Computed values

triniobium octabromide, neutral V$_\text{Nb}$ center in a sheet, 33-atom cell, Br-rich | rev-vdW-DF2 (remark: doubtful: it includes the strain energy of another functional's geometry) | formation energy -2.60 eV
Ba2Ta2O7 (C2/m), (110) surface, 6.2 Å film | MGGAC | ionization energy 6.42 eV
ScHfIr$_2$ (Immm) | DFT (r2SCAN) | elastic Debye temperature 304.1 K
Ag$_2$SiSe$_3$ (P2$_1$/c) | r2SCAN+rVV10 | mean electron effective mass 0.17 m_e